First-principles data

formula  space group  case  theory  remark  result
(110)-oriented BaSrAgBi surface  F$\bar{4}$3m, #216  8.6 Å thick film  DFT-LDA  doubtful: it includes the strain energy of another functional's geometry  surface energy per unit area 0.7 J/m2
Ti2PtAl3  Cmmm  (010) surface, 12.0 Å film  r²SCAN  -  surface energy per unit area 2.0 J/m2
Zr4CuGa  I422  -  r²SCAN  -  volume per atom 20 Å³/atom
Zr4Si5Ge3  Cm  -  GGA-PBEsol  -  volume per atom 17 Å³/atom